{"formula": "SrLa2WO7", "sg": "#14", "xc": "HSE06", "calculated minimum vertical gap between the valence and conduction bands [eV]": 4.58}